compound  symmetry  case  theory  remark  result
Zn2TiWN4  #194  -  r2SCAN  -  ρ_calc 8.24 g/cm3; cohesive energy (E_coh) 5.04 eV/atom; DOS(EF) 0.258 per eV per atom
PdSi3  #194  -  r2SCAN  -  V/N 15.9 A^3/atom
V2CuSn  #12  -  r2SCAN  -  E_form -0.05 eV/atom
Ti2TcO6  #58  -  HSE06  -  maximum on-site magnetic moment 1.69 Bohr magnetons; magnetisation μ0M 0.00 T; ferromagnetic stabilization energy relative to the lowest competing magnetic order -74 meV per magnetic atom
FeCo3Ni3B3  #186  -  PBEsol  -  magnetic moment 0.46 μB/atom
CoRu2O4  #227  -  r2SCAN+U  -  ρ_calc 6.99 g/cm3; ΔE vs. competing phases 100 meV atom⁻¹; DOS(EF) 0.34 per eV per atom
ZrCo3  #166  (0001) surface  r2SCAN  -  specific surface energy 2.29 J m-2
HfV2C  P4/nmm  -  r2SCAN  -  shear modulus G 83 GPa; elastic modulus (E) 215 GPa
SnIr2O6  #60  -  r2SCAN+rVV10  without spin-orbit coupling  calculated band-gap energy 0.20 eV
Fe2VO4 (vanadium ferrite)  #74  start: HSE06  spin-polarised G0W0@HSE06 (with PBEsol+U's spin-orbit coupling added)  -  fundamental gap from one-shot GW on top of HSE06 including spin–orbit effects 1.43 eV; conduction band edge spin splitting (HSE06+G0W0 with SOC) 0.98 eV; energy of the lowest unoccupied d state above the CBM (G0W0 on HSE06, with SOC) 0.00 eV
InC  P-3m1  -  r2SCAN+rVV10  -  V/N 18.1 A^3/atom
Li8GeO3N2  I-4m2  -  r2SCAN  -  shear modulus G 88 GPa; elastic modulus (E) 206 GPa